DFT results

* Li3La in Cmcm: DFT-r2SCAN E_f 0.09 eV per atom
* B2CN2 in Cm: r²SCAN+rVV10 E_f -1.02 eV per atom
* CsPbF3 in R3m: r²SCAN+rVV10 E_f -2.73 eV per atom
* Ba5Zr5Ge2S19 in P21/m: r²SCAN+rVV10 E_f -1.80 eV per atom
* AgBiO2 in R-3m: DFT-r2SCAN E_f -0.76 eV per atom
* MgB2O4 in C2/c: DFT-r2SCAN E_f -2.73 eV per atom
* K2MgBi6 in P-3m1: DFT-r2SCAN E_f -0.21 eV per atom
* BiMnTe2I in P3m1: r²SCAN+rVV10 E_f -0.47 eV per atom
* RbK2As in Fm-3m: r²SCAN+rVV10 E_f -0.46 eV per atom
* CsZn2(BO3)F2 in R32: DFT-r2SCAN E_f -2.38 eV per atom
* InMo6S8 in R-3: DFT-r2SCAN E_f -0.77 eV per atom
* Li3NiNCl in Pmm2: DFT-r2SCAN E_f -0.92 eV per atom
* Ag3IBr3Cl in Aem2: r²SCAN+rVV10 E_f -0.36 eV per atom
* LaCuAl4Ge2 in R-3m: DFT-r2SCAN E_f -0.44 eV per atom
* GaSeBr in Pnnm: HSE06+D3 E_f -0.81 eV per atom
* RbK4BH4 in Pmmn: DFT-PBEsol E_f -0.23 eV per atom
* ZrBr2Cl in Cmcm: r²SCAN+rVV10 E_f -1.76 eV per atom
* GaGe4Si3 in P-43m, spin-restricted: DFT-r2SCAN E_f 0.07 eV per atom
* Ti4In2CN in P-3m1: DFT-PBEsol E_f -0.99 eV per atom
* BaPd2AsP in I4/mmm: DFT-r2SCAN E_f -0.86 eV per atom
* ThIn3 in I4/mmm: DFT-r2SCAN E_f -0.34 eV per atom
* V2H in C222: DFT-r2SCAN E_f -0.19 eV per atom
* K3NbMoO7 in Cmc21: DFT-r2SCAN E_f -2.42 eV per atom
* CeNiPb in F-43m: DFT-PBEsol E_f -0.41 eV per atom
* ordered Ga0.5Al0.5Cl2 in P4/nbm: r²SCAN+D4 E_f -1.48 eV per atom
* La2GeI2 in R-3m: rev-vdW-DF2 E_f -1.30 eV per atom
* KLiCdO2 in P21/c: r²SCAN+rVV10 E_f -1.50 eV per atom
* KCu7Se8 in I-4m2: DFT-r2SCAN E_f -0.27 eV per atom
* NaLi3(NO3)4 in R32: DFT-r2SCAN E_f -1.01 eV per atom
* Li3PbSn2 in P4/mmm: DFT-r2SCAN E_f -0.31 eV per atom
* Cs2RbBiF6 in Fm-3m: DFT-r2SCAN E_f -2.82 eV per atom
* Zn3O2Se in Cmc21: DFT-HSE06 E_f -1.24 eV per atom